Simulation summary

an adatom of Al on the Se face on free-standing monolayer MoSSe (Janus 2H) by r²SCAN+rVV10 => most stable charge with Fermi level in mid gap 1 e
W_6 cluster on the hydroxylated (1̄11) surface of monoclinic HfO₂ with 2.3 nm⁻² terminal OH and 2.3 nm⁻² bridging OH, lowest form found, unreacted with the surface by GGA-PBEsol (remark: the same calculation in r2SCAN+rVV10 missed its lab check; rests on an intact structure that is metastable against reacting with the surface; a lower structure may have been missed) => binding energy per atom against isolated adatoms (positive if bound) 3.28 eV, energy per atom relative to the bulk metal 2.97 eV, binding energy per atom against free atoms (positive if bound) 6.17 eV
In_3 on clean Si(100)-p(2×2) with buckled dimers, lowest form found, unreacted with the surface by rev-vdW-DF2 (remark: the same calculation in r2SCAN+rVV10 missed its lab check) => binding energy per atom against isolated adatoms (positive if bound) 0.22 eV, energy to detach one atom as an isolated adatom 0.56 eV, binding energy per atom against free atoms (positive if bound) 2.81 eV
Si(001)–Si₂N₂O interface, Si atom (bonded to 1 H at 1.48 Å, 2 N at 1.64 to 1.71 Å and 1 O at 1.77 Å; 2.3 Å from the defect's centre; 3.7 Å into the amorphous Si2N2O from the interface) at an N vacancy (charge +1; 2.7 Å into the amorphous Si2N2O from the interface) in a stack by r²SCAN ΔSCF on HSE06 geometries (remark: atoms' shifts narrowly missed their lab check; one small model of the interface; atoms move off their sites; the frozen core made Si's shifts 12% too large in test molecules) => core-level Si 2p binding-energy shift (relative to the same atom without the defect) 0.96 eV
gallium phosphide (GaP), platinum on the gallium site, charge -2, spin 1/2, about Cs symmetry, nucleus: P with 3 Ga at 2.31 to 2.32 Å and 1 Pt at 2.33 Å, 2.33 Å from the atom with the most spin by HSE (remark: the isotropic part lacks core polarization) => isotropic ³¹P hyperfine coupling a -14.6 MHz, axial ³¹P hyperfine coupling b (A∥ = a + 2b) 4.67 MHz
first intermediate in the aqueous cleavage of the Ti-O bond of Ti(OH)3-OSi(OH)3 (a cluster model of a silicate of Ti) by HF with H3O⁺, 3 further explicit waters, etchant at 1 mol/L, its parts already together, a path on which the metal first binds the new group; at this point: with the bond whole and a new group other than water on the metal by B3LYP-D4/C-PCM => angle between the new bond and the bond to the leaving group 101 degrees
P42/nmc-phase HfO₂ with 3.12% Ca cation substitution, charge-compensated by vacancies on 1.56% of O sites, plus uncompensated vacancies on another 1.56% of O sites, stress-free, one quasi-random Hf31CaO62 cell by LDA (remark: not checked against measurements; the tetragonal cell is distorted, and is tetragonal only on average) => mean optical permittivity 5.30
bare Si0.5Ge0.5(100), with buckled dimers (p(2×2)), surface Si atom (bonded to 3 Ge, and to C of the adsorbate; 0.4 Å below the adsorbate-free surface's top heavy atom) beside reacted AlMe2(OiPr) (split into C4H10AlO (on Ge and Si) and CH3 (on Si)), coverage 0.82 per nm² by r²SCAN on r²SCAN+rVV10 geometries (remark: one random arrangement of the alloy; other products may be lower) => Bader charge of Si (ground state) 1.04 e, Bader charge of Si (with the core hole, counting its charge) 0.01 e
Au-Al compound AuAl₂ in Fm3̄m, vacancy-mediated magnesium diffusion, on Al's site, paired with a vacancy of Al, rich limits set by the pure elements or spontaneous vacancies, ignoring other compounds by PBEsol on r²SCAN geometries (remark: the same calculation in r2SCAN missed its lab check; diffusion in real samples may be far faster) => activation energy of diffusion with equilibrium vacancies (Au-rich) 2.19 eV, activation energy of diffusion with equilibrium vacancies (Al-rich) 2.87 eV
Ba_i in amorphous La₂O₃, Fermi level at mid-gap by HSE06 on r²SCAN geometries (remark: not checked against measurements; a learned potential made the glass) => most stable charge state 2 e
GaN, layered hexagonal, buckling suppressed by constraint, cation-site dopants Sr (8.33%) and Hf (8.33%), stress-free, one quasi-random Ga40Sr4Hf4N48 cell by r²SCAN+rVV10 => effective coordination number of Ga 3.6, mean bond length of Ga 1.964 Å, effective coordination number of Sr 4.7, mean bond length of Sr 2.370 Å, effective coordination number of Hf 4.7, mean bond length of Hf 2.104 Å
pristine (11̄02) face of the α polymorph of Al₂O₃, ordered monolayer of the amine C6H7N (R-NH2 → RNH2*, R = phenyl), 4.11 molecules per nm², 2 per cell by rev-vdW-DF2 (remark: not checked against measurements) => reaction energy per molecule (from the uncoated surface and the gas, negative if favourable) -1.84 eV, reaction energy per area (from the uncoated surface and the gas, negative if favourable) -7.5 eV/nm²
rhombohedral LaAlO₃ in R3̄c, diffusion of interstitial germanium, path: the lowest for long-range travel along one line, charge +4 by HSE (remark: not checked against measurements) => migration barrier 1.49 eV
polar o-ZrO₂ co-doped on the cation sublattice with Sc (12.5%) and Mo (6.25%), stress-free, one quasi-random Zr26Sc4Mo2O64 cell by r²SCAN+rVV10 (remark: not checked against measurements) => mean optical permittivity 5.20
indium gallium zinc oxide (InGaZnO₄) in P2/m, lithium-zinc pair (Li_Zn–Zn_Ga), Ga and Zn ordered in rows, charge -1, spin 1/2, about C1 symmetry, nucleus: Ga with 4 O at 1.83 to 1.88 Å, 2.65 Å from the atom with the most spin by HSE (remark: the isotropic part lacks core polarization) => principal ⁶⁹Ga hyperfine value (smallest in size) -38.1 MHz, principal ⁶⁹Ga hyperfine value (middle in size) -38.9 MHz, principal ⁶⁹Ga hyperfine value (largest in size) -39.1 MHz
Zr(NMe2)4 adsorbed on bare α-quartz SiO2(0001), closed by siloxane bridges, coverage 0.70 per nm², intact by HSE06-D3//r²SCAN+rVV10 (remark: not checked against measurements) => adsorption energy (negative if bound) -0.80 eV